{"compound": "amorphous In-Ga-Zn oxide (In:Ga:Zn = 2:1:3)", "system": "In atom (neighbours O at 1.99, 2.03, 2.10 and 2.13 Å; nearest metal Zn at 3.16 Å; 2.36 Å from the defect) at an O vacancy (charge +2; the missing O was bonded to 1 In, 1 Ga and 2 Zn; nearest metals Zn at 2.1 Å, Zn at 2.2 Å, In at 2.4 Å, Ga at 2.5 Å and In at 3.0 Å)", "method": "HSE06 ΔSCF on r2SCAN geometries", "remark": "not checked against measurements; a learned potential made the glass; without the cell's charged background, about 0.2 eV higher per unit of positive charge", "core-level In 3d binding-energy shift (relative to its element's mean in the defect-free film) [eV]": 0.08}
{"compound": "amorphous InGaZnO4 of low density (5.53 g/cm³)", "system": "In atom (with a share of the trapped electrons; neighbours O at 2.08, 2.12, 2.29 and 2.45 Å; nearest metal In at 2.75 Å; 1.55 Å from the defect) at an O vacancy (charge 0; the missing O was bonded to 2 In and 1 Ga; nearest metals In at 1.5 Å, In at 2.0 Å, Ga at 2.9 Å, Ga at 3.2 Å and In at 3.2 Å)", "method": "HSE06 ΔSCF on r2SCAN geometries", "remark": "not checked against measurements; a learned potential made the glass", "core-level In 3d binding-energy shift (relative to its element's mean in the defect-free film) [eV]": -0.30}
{"compound": "amorphous In-Ga-Zn oxide (In:Ga:Zn = 4:2:3)", "system": "In atom (with a share of the trapped electrons; neighbours O at 2.09, 2.11, 2.16 and 2.30 Å; nearest metal In at 2.80 Å; 2.07 Å from the defect) at an O vacancy holding one H (charge -1; as H on metal; the missing O was bonded to 2 In and 1 Zn; nearest metals In at 1.7 Å, In at 2.1 Å, Zn at 2.1 Å, In at 3.4 Å and In at 3.5 Å)", "method": "LAK ΔSCF on r2SCAN geometries", "remark": "not checked against measurements; a learned potential made the glass; metals trap two of the electrons, and in HSE06 such forms are almost never as stable as charge +1; without the cell's charged background, about 0.2 eV higher per unit of positive charge", "core-level In 3d binding-energy shift (relative to its element's mean in the defect-free film) [eV]": -0.38}
{"compound": "amorphous mixed oxide of indium, gallium and zinc in the atomic proportions 2:1:1", "system": "In atom (neighbours O at 2.08, 2.12, 2.18, 2.30, 2.31 and 2.36 Å; nearest metal Ga at 3.01 Å; 2.6 Å from the defect) at interstitial H (charge +1; as a hydroxyl; nearest metals In at 2.6 Å, In at 2.8 Å, Ga at 2.8 Å, In at 2.9 Å and Ga at 3.1 Å)", "method": "r2SCAN ΔSCF", "remark": "not checked against measurements; a learned potential made the glass; without the cell's charged background, about 0.2 eV higher per unit of positive charge", "core-level In 3d binding-energy shift (relative to its element's mean in the defect-free film) [eV]": 0.61}